We ran MACE-MPA-0 (machine-learned potential) on the (11$\bar{2}$0) AlScLa$_{2}$O$_{6}$ surface in R$\bar{3}$ (11.1 Å slab) and found that its surface energy is 1.01 J m⁻². We ran DFT-PBEsol on TiGeSi in Fdd2 and found that its a-axis lattice constant is 4.883 Å, its unit-cell parameter b is 8.630 Å, its length of lattice vector c is 8.353 Å, its crystal density is 5.607 g/cm^3, its average nearest-neighbor distance is 2.572 Å and its minimum distance between any two atoms is 2.571 Å.